First-principles data

We ran r2SCAN on Fe3Ir in P4/mmm and found that its cell parameter a is 4.170 Å and its c lattice constant is 2.930 Å.
We ran r²SCAN+D3(BJ) on Nb substituting for Zr in Zr2Br5Cl in Amm2 (1 in 8) and found that its cell parameter a is 6.188 Å, its b is 11.72 Å, its c lattice constant is 6.648 Å, its mean distance between the dopant and its 6 nearest neighbours is 2.626 Å and its volume change per atom is -1.000 %.
When trigonal Se in P3121 is calculated with r²SCAN+rVV10, the cell parameter a is 4.297 Å and the c lattice constant is 5.037 Å. Experiment gives it a = 4.364, c = 4.959 Å (trigonal (A8)).
We ran r2SCAN on substitutional bromine on the sulfur site (site 4 of 6) in TlSbP2S6 in P21 (1 in every 24 substituted) and found that its cell parameter a is 6.791 Å, its b is 7.779 Å, its c lattice constant is 9.776 Å, its mean shortest interatomic distance from the doping site is 2.308 Å and its volume change per atom is 1.175 %.
When Si substituting for As (4-fold site) in Na3Ca3AlAs4 in P63mc (1 in 16) is calculated with r2SCAN, the cell parameter a is 9.393 Å, the c lattice constant is 7.215 Å, the mean shortest interatomic distance from the doping site is 2.488 Å and the volume change per atom is 0.328 %.
When double perovskite Ba2EuSbO6 is calculated with PBEsol, the cell parameter a is 8.477 Å. Experiment gives it a = 8.489 Å.
We ran r2SCAN on substitutional lanthanum on the barium site in BaIrGa6 in P4/mmm (1 in every 4 substituted) and found that its cell parameter a is 4.377 Å, its c lattice constant is 8.230 Å, its mean distance between the dopant and its 16 nearest neighbours is 3.410 Å and its volume change per atom is -1.623 %.
When substitutional cadmium on the gallium site (site 4 of 6) in Ga6N3P2As in Pm (1 in every 12 substituted) is calculated with r2SCAN, the cell parameter a is 6.332 Å, the b is 3.472 Å, the c lattice constant is 8.656 Å, the mean shortest interatomic distance from the doping site is 2.147 Å and the volume change per atom is 1.346 %.
When NiAs-type zirconium monotelluride is calculated with r2SCAN, the cell parameter a is 3.758 Å, the c lattice constant is 7.886 Å, the ρ_calc is 7.533 g/cm3, the average nearest-neighbor distance is 2.932 Å and the average distance from Te to its 6 nearest neighbors is 2.932 Å. Experiment gives ZrTe (P63/mmc) a = 3.95 Å (NiAs type).
We ran r2SCAN on SrIn2P2 in R-3m and found that its cell parameter a is 4.129 Å, its c lattice constant is 26.86 Å, its ρ_calc is 4.762 g/cm3, its average nearest-neighbor distance is 2.728 Å and its shortest interatomic distance is 2.639 Å.
When F substituting for B (6-fold site) in Ru2B3 in P63/mmc (1 in 24) is calculated with r2SCAN, the cell parameter a is 2.903 Å, the c lattice constant is 12.94 Å, the mean distance between the dopant and its 6 nearest neighbours is 2.291 Å and the volume change per atom is 0.973 %.
When Sr5Ga5Bi in P-6m2 is calculated with r2SCAN, the cell parameter a is 5.791 Å and the c lattice constant is 10.56 Å.